hydroxylated β-Ga2O3(010), with 5.8 terminal OH and 5.8 bridging OH per nm², N atom (in C8H26HfN4; bonded to 2 C and Hf; one of 2 alike) of reacted Hf(NMe2)4 (turned into C8H26HfN4 (with H2 from the slab, on O)), coverage 0.73 per nm² by HSE06 ΔSCF on r2SCAN+rVV10 geometries (remark: not checked against measurements; other products may be lower) → ΔEB(N 1s) vs. N bonded to 2 C and 1 Hf in Hf(NMe2)4(g) -0.08 eV
diamond-cubic Ge in Fd-3m, N on Ge's site next to Sb on Ge's site, at the measured lattice, charge 0, atom: N with 3 Ge at 1.94 to 1.95 Å, part of the defect by PBEsol ΔSCF on r2SCAN geometries (remark: such values missed their lab check; one k-point can split like atoms by about 0.3 eV) → N 1s XPS chemical shift vs. N on the Ge site (q = -1) 0.20 eV